Calculated properties

| Formula | Symmetry | lab value | Method | Magnetic moment per atom [μ_B/atom] |
|---|---|---|---|---|
| orthorhombic Co3B | Pnma | saturation moment per atom 0.84 μB (printed per 3d atom) | LDA | 0.77 |